Simulation summary

## TiAlCu2 in P4/nmm
EAM (force field) results
remark: doubtful: it relaxed to a cell whose proportions differ from the given one's by over 8%; without LO-TO splitting
highest zone-center phonon: 275 cm-1

## CaAuO2 in C2/m
PBEsol+D3 results
hole mass (harmonic mean over directions): 0.546 m_e

## Na2YBiO4 in P2/m, at 5 GPa
HSE06 results
calculated band gap: 3.2 eV

## Sr4HfPbO8 in P2/m, +4.5% shear strain between [001] and [010]
PBEsol results
lowest optical phonon at the zone centre (negative if imaginary): 34.53 cm⁻¹
mean electronic relative permittivity: 4.358
long-wavelength refractive index (mean over directions): 2.087